Calculated properties

r2SCAN gives B on the Si site neighboring P on the Si site in 4H-SiC in No. 186 (4H polytype, charge 0, on the Si site with 4 C at 1.89 to 1.90 Å and the Si site with 4 C at 1.88 to 1.89 Å) (remark: such values missed their lab check) an initial-state C 1s binding-energy shift from the perfect crystal (one atom 1.0 Å from the defect's centre) of 0.63 eV, an initial-state C 1s binding-energy shift from the perfect crystal (one atom 2.0 Å from the defect's centre) of -0.17 eV, an initial-state C 1s binding-energy shift from the perfect crystal (mean over 2 atoms 2.4 Å from the defect's centre) of 0.78 eV, an initial-state Si 2p binding-energy shift from the perfect crystal (mean over 3 atoms 2.6 Å from the defect's centre) of 0.00 eV, an initial-state C 1s binding-energy shift from the perfect crystal (mean over 2 atoms 2.9 Å from the defect's centre) of -0.21 eV and an initial-state C 1s binding-energy shift from the perfect crystal (one atom 3.2 Å from the defect's centre) of 0.85 eV.
r2SCAN gives a substitutional Ru dopant in diamond (C) (charge state 0) (remark: such values missed their lab check) an initial-state C 1s binding-energy shift from the perfect crystal (mean over 4 atoms 1.8 Å from the defect's centre) of -0.94 eV, an initial-state C 1s binding-energy shift from the perfect crystal (mean over 11 atoms 2.6 Å from the defect's centre) of -0.02 eV and an initial-state C 1s binding-energy shift from the perfect crystal (mean over 4 atoms 3.0 Å from the defect's centre) of 0.11 eV.